Calculated properties

A neutral B atom on Ga's site in H-covered GaN(0001)-2×2 with N adatoms (1.05 nm² cell) was studied in r2SCAN+rVV10, where its Bader charge of the B atom (in the top atomic layer (a covered site)) equals 2.14 e, its Bader charge of the B atom (in the third atomic layer) equals 2.21 e and its Bader charge of the B atom (in the fifth atomic layer) equals 2.20 e.

Interstitial B in HfSiO4 (space group I41/amd) was studied in r2SCAN, where its Bader charge on B for defect charge state q = +3 equals 2.43 e, its Bader charge on B for defect charge state q = +1 equals 0.99 e, its Bader charge on B for defect charge state q = -1 equals -0.37 e, its Bader charge on B for defect charge state q = -2 equals -0.77 e and its Bader charge on B for defect charge state q = -3 equals -1.10 e.

Interstitial B in monoclinic gallium(III) oxide was studied in r2SCAN (remark: this charge state isn't settled), where its Bader charge on B for defect charge state q = +3 equals 2.40 e and its Bader charge on B for defect charge state q = +1 equals 1.38 e.

Within r2SCAN, interstitial B in monoclinic YAl<sub>3</sub>N<sub>4</sub> (space group Cm, no. 8) (alloy with an ordered atomic arrangement) (remark: the guest may have taken a host atom's site) is found to have a Bader charge on B for defect charge state q = +3 of 2.18 e.

Within r2SCAN+rVV10, a substitutional B impurity at the In site in zinc-blende indium(III) antimonide is found to have a Bader charge on B for defect charge state q = 0 of -0.29 e.

B on C's site in 3C-SiC (space group F-43m) was studied in r2SCAN, where its Bader charge on B for defect charge state q = -1 equals -2.93 e.

A substitutional B impurity at the P site in zinc-blende gallium(III) phosphide was studied in r2SCAN, where its Bader charge on B for defect charge state q = -1 equals -0.71 e and its Bader charge on B for defect charge state q = -2 equals -0.73 e.

Within r2SCAN+rVV10, a substitutional B impurity at the As site in monoclinic arsenic selenide (space group P2<sub>1</sub>/c, no. 14) (4e site, 3-fold Se coordination, ⟨d⟩ = 2.42 Å) is found to have a Bader charge on B for defect charge state q = 0 of 0.88 e.

A substitutional B impurity at the Se site in triclinic ordered GeSe<sub>0.75</sub>S<sub>0.25</sub> (space group P-1, no. 2) (ordered alloy, Wyckoff position 2i, coordinated by 3 Ge at an average distance of 2.56 Å) was studied in r2SCAN+rVV10 (remark: this charge state isn't settled), where its Bader charge on B for defect charge state q = +3 equals 0.03 e, its Bader charge on B for defect charge state q = +1 equals -0.20 e, its Bader charge on B for defect charge state q = -1 equals -0.58 e and its Bader charge on B for defect charge state q = -3 equals -0.74 e.

Within r2SCAN+rVV10, a neutral B atom on C's site in hydrogen-terminated 4H-SiC(0001) surface (cell cross-section 0.98 nm² parallel to the surface) is found to have a Bader charge of the B atom (in the second atomic layer) of -2.48 e, a Bader charge of the B atom (in the fourth atomic layer) of -2.57 e and a Bader charge of the B atom (in the sixth atomic layer) of -2.63 e.

Within r2SCAN+rVV10, B on Mo's site in 2H-MoS2 (space group P63/mmc) (remark: this charge state isn't settled) is found to have a Bader charge on B for defect charge state q = -1 of 1.61 e.

Within r2SCAN+rVV10, a substitutional B impurity at the Mo site in 2H-molybdenum diselenide is found to have a Bader charge on B for defect charge state q = +1 of 0.75 e and a Bader charge on B for defect charge state q = -2 of 0.79 e.

Interstitial B in w-aluminum nitride was studied in r2SCAN, where its Bader charge on B for defect charge state q = +3 equals 2.18 e, its Bader charge on B for defect charge state q = +2 equals 1.45 e, its Bader charge on B for defect charge state q = +1 equals 0.63 e, its Bader charge on B for defect charge state q = 0 equals -0.04 e, its Bader charge on B for defect charge state q = -1 equals -0.67 e and its Bader charge on B for defect charge state q = -2 equals -1.37 e.